Computed values

| Formula | Space group | Case | Method | in-plane strain for the best simple epitaxial match to (0001)-oriented ZnO [%] | Minimum matching area on ZnO(0001) within 2% lattice mismatch [Å²] |
|---|---|---|---|---|---|
| Mg3WN4 | Pmn21 | substrate: ZnO(0001) | r2SCAN meta-GGA | 3.9 | 181 |